Calculated properties

antiperovskite Fe3PtN / OFR2 / electronic DOS in a window of about ±0.2 eV centered on the Fermi energy: 0.741 states/eV per atom / electron spin polarization in an energy window around EF: -69.31 % / maximum spin magnetic moment on a single atom: 2.603 Bohr magnetons